{"formula": "a-Si3N4 with an areal density of 4.3 per nm² for NH2 and 4.3 per nm² for NH", "case": "reaction [CH2O3S]H* + RuO4 → [CH2O3S]ORuO2(OH)* at a full inhibitor layer of methanesulfonic acid (bound by MeSO3H + NH2* → CH3SO3* + NH3; 3.4 per nm²), lateral cell area 1.16 nm², under 10 Pa of gas", "xc": "transition-state theory on HSE06-D3(BJ)//r²SCAN+rVV10", "remark": "not checked against measurements; an unconfirmed saddle; its edge-sharing tetrahedra may be unusually reactive; one patch of a glass that a learned potential made; the slab has a lower form; with estimated vibrations", "log10 of the net rate per site in s⁻¹ at 150 °C, ignoring competing reactions": -13.4, "log10 of the net rate per site in s⁻¹ at 250 °C, ignoring competing reactions": -10.9, "log10 of the net rate per site in s⁻¹ at 350 °C, ignoring competing reactions": -9.1}
{"formula": "dimerized Si(100)-(2×1) surface saturated with one Cl atom per dimer atom", "case": "reaction HfCl4 → HfCl3* + Cl* (opening one of the surface's Si-Si bonds), lateral cell area 1.18 nm², under 10 Pa of gas", "xc": "transition-state theory on r²SCAN+rVV10", "remark": "this method missed its lab check on sticking probabilities; a higher saddle may lie on the way; a lower path may exist; the product can fall back, so it assumes a further step that takes 1 s; the saddle covers only part of the step; with estimated vibrations", "log10 of the net rate per site in s⁻¹ at 150 °C, ignoring competing reactions": -35.7, "log10 of the net rate per site in s⁻¹ at 250 °C, ignoring competing reactions": -31.2, "log10 of the net rate per site in s⁻¹ at 350 °C, ignoring competing reactions": -28.2, "log10 of the net rate per site in s⁻¹ at 450 °C, ignoring competing reactions": -25.9}